## a-MoO3 (4.1 OH/nm², model of Mo native oxide) vs. a-SiO2 (4.1 OH/nm²), initial uptake of tricarbonyl(trimethylenemethane)ruthenium after the inhibitor trimethoxy(propyl)silane (100 Pa; a layer with a one-molecule gap in each cell wherever it stays), precursor at 10 Pa
transition-state theory on HSE06-D3(BJ)//r2SCAN+rVV10 (no better than guessing on published processes) results
remark: r2SCAN+rVV10 missed its lab check on sticking probabilities; first steps on ideal surfaces, not a film's selectivity; one patch of a glass that a learned potential made; the reference surface relaxed to a lower form; the slab has a lower form; this approach missed its lab check on selectivity; uptake on oxidised Mo is rough
orders of magnitude in uptake-rate ratio, oxidized Mo over SiO2, at 150 °C: 2.9